Calculated properties

| Formula | Symmetry | Case | Theory | Remark | Result |
|---|---|---|---|---|---|
| Sb3TeSe | P2/m | - | PET-MAD-S 1.6 (machine-learned potential) | doubtful: it relaxed to a cell whose proportions differ from the given one's by over 8% | VRH shear modulus G 16.58 GPa; Hill-averaged Young's modulus 44.07 GPa; highest Gamma-point phonon wavenumber of the calculated cell 162.8 cm⁻¹; ΔH_mix relative to Sb₃Te₂ (R3̄m) and Sb₃Se₂ (R3̄m) 5.066 meV per atom; VRH Poisson's ratio 0.329; aggregate compressional wave velocity V_P 3.205 km/s |
| Mn3Fe3Co5Si5 | R3m | - | r²SCAN | - | mass per unit volume 7.456 g/cm³; average nearest-neighbor distance 2.381 Å; a 7.842 Å; cell parameter along the c axis 9.629 Å; average bond length from Co to its 14 closest atoms 2.563 Å |
| Ta₄NbSe₄ | I4/m, #87 | - | GGA-PBEsol | - | ΔH_f -0.58 eV per atom |
| In₃AlO₆(112̄0) surface | P6̄m2, #187 | 3.4 Å slab | r²SCAN+rVV10 | - | EA 4.69 eV |
| GaAlP₂ | C2, #5 | - | r²SCAN | - | a 7.728 Å; cell parameter along the b axis 21.87 Å; cell parameter along the c axis 5.461 Å |
| MnNiSn(112̄0) surface | P6₃/mmc, #194 | 6.5 Å slab | HSE | doubtful: it includes the strain energy of another functional's geometry | specific surface energy 1.08 J m⁻² |
| Ta4WC5 | C2/m | (100) surface, 18.0 Å film | HSE | doubtful: it includes the strain energy of another functional's geometry | specific surface energy 3.35 J m⁻² |
| AgP3O8 | C2/m | (110) surface, 8.2 Å film | MACE-MPA-0 (machine-learned potential) | - | specific surface energy -0.17 J m⁻² |
| Ge2SnF8 | C2/m | - | rVV10 | without LO-TO splitting | highest optical phonon frequency at Γ 518 cm⁻¹ |
| CsGaBr4 | Pnma | neutral Br vacancy (site 1 of 3), 24-atom cell, from the pure elements | optB88-vdW | doubtful: it includes the strain energy of another functional's geometry | E_form 2.83 eV |
| TlNiGaF6 | P312 | neutral F vacancy, 27-atom cell, from the pure elements | GGA-PBEsol | - | E_form 4.48 eV |
| Ta2Nb5 | R-3m | (10-11) surface, 7.9 Å film | vdW-DF-C09 | - | workfunction 3.48 eV |
| In2AlPAs2 | I-4m2 | (100) surface, 6.2 Å film | HSE | - | ionization energy 5.51 eV |
| ScInCrF₆(100) surface | C2, #5 | 11.6 Å slab | GGA-PBEsol | - | maximum site-projected spin moment 3.145 Bohr magnetons |
| Rb₂CoF₄ | I4/mmm, #139 | - | r²SCAN | - | ΔH_f -2.67 eV per atom |
| NpO2 | Fm-3m | (110) surface, 9.4 Å film | HSEsol | - | EA 1.92 eV |
| Pb₄SSe₃ | Imm2, #44 | - | GGA-PBEsol | - | a 6.055 Å; cell parameter along the b axis 12.11 Å; cell parameter along the c axis 6.061 Å |
| PtPd₉Au₂ | P4/mmm, #123 | neutral Au vacancy (VAu), 24-site supercell | r²SCAN | - | electronic DOS in a window of about ±0.4 eV centered on the Fermi energy 1.448 states/eV per atom |
| HfCoNi3Ga3 | I212121 | - | r²SCAN | - | ΔH_f -0.40 eV per atom |
| HfPd₂Cu(100) surface | I4/mmm, #139 | 5.9 Å slab | r²SCAN+SOC | doubtful: it includes the strain energy of another functional's geometry | specific surface energy 2.16 J m⁻² |
| Ir2MnTe6 | - | (010) film, about 8 Å thick (on the ordered crystal's own axes), with Rh for the outermost Ir | GGA-PBEsol | - | average nearest-neighbor distance 2.534 Å; thickness d from the bottommost to the topmost atom 5.981 Å; distance from a substituted site to the nearest host atom in the film 2.479 Å |
| In₃Ga₄Sb₇ | I4̄m2, #119 | neutral Sb vacancy (VSb) (site 3 of 4), 28-site supercell | HSE | - | calculated E_LUMO − E_HOMO 0.000 eV |
| Na₃Sr₂CaSb₂Bi(010) surface | Amm2, #38 | 20.9 Å slab | HSE | - | ionization energy 2.89 eV |
| Mg₁₅ReC₂₄ | Cm, #8 | - | GGA-PBEsol | doubtful | maximum site-projected spin moment 0.029 Bohr magnetons |